r2SCAN run on c-BN, boron-site cobalt, uncharged, 2 unpaired e⁻ (remark: rough, as its electronic state depends on the k-points; the force constants are rough) finished: on-site IFC of Co (softest axis) = 24.3 eV/Å², Co self-force constant in the principal direction of intermediate stiffness = 38.9 eV/Å², on-site spring constant k_max of cobalt in the direction of greatest stiffness = 39.0 eV/Å²